Calculated properties

With r²SCAN+U, we obtain for triclinic V5La4Si4O22 (P-1) an electron effective mass for density of states calculations of 2.6 mₑ, a NC (300 K) of 1e+20 cm^-3, a spacing of the two lowest conduction bands in the spin channel of the CBM of 0.21 eV, a spin splitting between the conduction band edges of 0.67 eV, an effective hole mass of 2.4 mₑ and a valence band DOS mass of 4.0 mₑ.